Q: What does r2SCAN give for the Arᵢ defect in α-aluminum fluoride in #167?
A: The Bader charge of the Ar atom in charge state +1 is 0.36 e and the Bader charge of the Ar atom in charge state 0 is 0.01 e.